compound	symmetry	system	theory	energy difference ΔE with respect to the unstrained lattice [meV per atom]	average in-plane normal stress (+ tensile, − compressive) [GPa]
BiBr6CsNa2	R3, no. 146	biaxially strained by +2.4% in the (0001) plane	r2SCAN+D4	3.081	0.567
Ba3Nb2O9Sr	P-3m1, no. 164	+2.4% (0001) biaxial strain, out-of-plane dimension fixed	r2SCAN	14.27	5.764